Calculated properties

sodium magnesium hydride (No. 62) | r2SCAN | density: 1.52 g/cm³ | energy above competing phases: -16 meV/atom | cohesive energy: 2.26 eV/atom
KAs<sub>4</sub>O<sub>6</sub>Br (No. 191) | vdW-DF-cx | density: 3.99 g/cm³ | energy above competing phases: -39 meV/atom
SrPbAlNbO<sub>6</sub> (No. 44) | r2SCAN | density: 6.25 g/cm³ | energy above competing phases: 288 meV/atom | cohesive energy: 5.73 eV/atom
LiMgPt<sub>2</sub> (No. 187) | r2SCAN | density: 11.77 g/cm³ | energy above competing phases: 199 meV/atom | cohesive energy: 4.24 eV/atom | states at Fermi level: 0.41 per eV per atom
ReZn2Ge2 (Fmmm) | r2SCAN | density: 8.12 g/cm³ | cohesive energy: 3.55 eV/atom | states at Fermi level: 0.277 per eV per atom
Y<sub>3</sub>Pd<sub>2</sub>Pt<sub>4</sub>In<sub>3</sub> (No. 12) | PBEsol | density: 11.71 g/cm³ | states at Fermi level: 0.44 per eV per atom
ScTiRh<sub>5</sub>P<sub>2</sub> (No. 123) | r2SCAN | density: 8.59 g/cm³ | energy above competing phases: 5 meV/atom | cohesive energy: 5.76 eV/atom | states at Fermi level: 0.45 per eV per atom
CaPd<sub>2</sub>P<sub>2</sub> (No. 139) | r2SCAN+rVV10 | density: 6.34 g/cm³ | energy above competing phases: -13 meV/atom | cohesive energy: 4.57 eV/atom | states at Fermi level: 0.35 per eV per atom
BaMgSi (No. 129) | r2SCAN | density: 3.70 g/cm³ | energy above competing phases: -98 meV/atom | cohesive energy: 3.28 eV/atom | states at Fermi level: 0.08 per eV per atom; vs measured: density 3.76 g/cm³ (anti-PbFCl type, from cell volume, X-ray)
KIr<sub>2</sub>B<sub>2</sub> (No. 139) | r2SCAN | density: 8.12 g/cm³ | energy above competing phases: -64 meV/atom | cohesive energy: 5.83 eV/atom | states at Fermi level: 0.24 per eV per atom
NbP<sub>3</sub>O<sub>10</sub> (No. 14) | r2SCAN | density: 2.75 g/cm³ | energy above competing phases: 22 meV/atom | cohesive energy: 5.61 eV/atom
(H<sub>3</sub>O)GeCl<sub>3</sub> (No. 146) | r2SCAN+D4 | density: 2.10 g/cm³ | energy above competing phases: 28 meV/atom
TlBaBr3 (R-3) | r2SCAN+rVV10 | density: 4.78 g/cm³ | energy above competing phases: 106 meV/atom | cohesive energy: 3.61 eV/atom
ZrCl3 (P63/mcm) | r2SCAN+rVV10 | density: 3.13 g/cm³; vs measured: ZrCl3 (hexagonal): density 3 g/cm³
CaMnZnP<sub>2</sub> (No. 10) | r2SCAN | density: 3.85 g/cm³ | energy above competing phases: -6 meV/atom | cohesive energy: 3.63 eV/atom
YS<sub>2</sub>F (No. 65) | r2SCAN+rVV10 | density: 3.06 g/cm³ | energy above competing phases: 417 meV/atom | cohesive energy: 4.98 eV/atom
Ca<sub>3</sub>BiF<sub>4</sub> (No. 123) | r2SCAN | density: 4.76 g/cm³ | cohesive energy: 4.93 eV/atom | states at Fermi level: 0.07 per eV per atom
CsNa2Au3Bi2 (R-3m) | r2SCAN+rVV10 | density: 8.46 g/cm³ | energy above competing phases: 21 meV/atom | cohesive energy: 2.80 eV/atom
ScBH (R-3m) | r2SCAN+rVV10 | density: 3.35 g/cm³ | energy above competing phases: 56 meV/atom | cohesive energy: 5.08 eV/atom | states at Fermi level: 0.27 per eV per atom
ZnMoTeO6 (P21212) | r2SCAN | density: 5.37 g/cm³ | energy above competing phases: 4 meV/atom | cohesive energy: 4.61 eV/atom; vs measured: density 5.3 g/cm³ (orthorhombic, directly measured, not from cell)
Li<sub>2</sub>RuSi (No. 129) | PBEsol | density: 4.62 g/cm³ | states at Fermi level: 0.27 per eV per atom
Se2Cl2 (Pcca) | r2SCAN+D4 | density: 3.26 g/cm³ | energy above competing phases: 48 meV/atom
PbHgF<sub>6</sub> (No. 148) | r2SCAN | density: 6.77 g/cm³ | energy above competing phases: -11 meV/atom | cohesive energy: 2.97 eV/atom
LuScRu<sub>2</sub> (No. 225) | r2SCAN | density: 10.14 g/cm³ | energy above competing phases: 8 meV/atom | cohesive energy: 5.71 eV/atom | states at Fermi level: 0.75 per eV per atom